r2SCAN predicts that a neutral native gallium interstitial in tetragonal Ca2Ir4Ga3Sn [P-4m2, #115] (30-atom cell) has a maximum change in position of a host atom of 0.577 Å.
r2SCAN+D3(BJ) predicts that a neutral interstitial hydrogen atom in trigonal In5GaTeSe5 [P3m1, #156] (36-atom cell) has a maximum change in position of a host atom of 0.331 Å.
PBEsol predicts that a neutral interstitial nitrogen atom in monoclinic TiNbCo4 [C2/m, #12] (36-atom cell) has a maximum change in position of a host atom of 0.454 Å.
r2SCAN gives a neutral vacant selenium site (site 1 of 4) in monoclinic NaCr5Se8 [C2/m, #12] (28-atom cell) (remark: doubtful: the cells may differ in a second way, such as a distortion that only some of them made, so their differences needn't come from the stated change) a maximum change in position of a host atom of 1.015 Å.
r2SCAN gives a neutral native indium interstitial in hexagonal MgAu6In [P-6m2, #187] (24-atom cell) a maximum change in position of a host atom of 2.437 Å.
r2SCAN gives a neutral native oxygen interstitial in triclinic KSO4 [P-1, #2] (24-atom cell) a maximum change in position of a host atom of 0.925 Å.
r2SCAN gives a neutral native rubidium interstitial in glaserite-type Rb3NaRu2O8 (28-atom cell) a maximum change in position of a host atom of 0.894 Å.
r2SCAN+D3(BJ) gives a neutral vacant carbon site (site 4 of 5) in triclinic MgC5P2H16O9Cl2 [P-1, #2] (70-atom cell) a maximum change in position of a host atom of 1.442 Å.
r2SCAN gives a neutral native tin interstitial in tetragonal Sr2Pt4Ga3Sn [P-4m2, #115] (30-atom cell) (remark: doubtful: a label or description may not fit the structure that was computed) a maximum change in position of a host atom of 2.492 Å.
r2SCAN predicts that a neutral Ga interstitial in InGaAl3P5 [Cm] (30-atom cell) has a maximum change in position of a host atom of 0.370 Å.
r2SCAN predicts that a neutral interstitial argon atom in orthorhombic lithium orthothiophosphate [Pmn21, #31] (32-atom cell) has a maximum change in position of a host atom of 1.553 Å.
r2SCAN predicts that a neutral interstitial hydrogen atom in rhombohedral SrNiSi2 [R3m, #160] (32-atom cell) has a maximum change in position of a host atom of 0.190 Å.
r2SCAN predicts that a neutral interstitial helium atom in orthorhombic Cs2PtP2 [Cmcm, #63] (30-atom cell) has a maximum change in position of a host atom of 0.561 Å.
r2SCAN gives a neutral Rh interstitial in SrRhGa6 [P4/mmm] (32-atom cell) a maximum change in position of a host atom of 0.095 Å.
r2SCAN predicts that a neutral native tungsten interstitial in cubic Ba2WInO6 [Fm-3m, #225] (30-atom cell) has a maximum change in position of a host atom of 0.469 Å.
r2SCAN gives a neutral vacant arsenic site in monoclinic Ca5As4P4 [C2/m, #12] (26-atom cell) a maximum change in position of a host atom of 0.252 Å.